Calculated properties

DFT-PBE run on GaAl2B3As6 (Cm) finished: volume = 18.4 Å³ per atom